DFT results

Formula & Space group & System & Functional & DOS within ~0.4 eV of E$_{F}$ [states/eV per atom] \\
\hline
IrTi$_{3}$Hf$_{4}$Si$_{8}$ & Pm & V$_{Si}^{0}$ (site 6 of 8), supercell size: 32 atoms & r2SCAN+rVV10 & 0.412 \\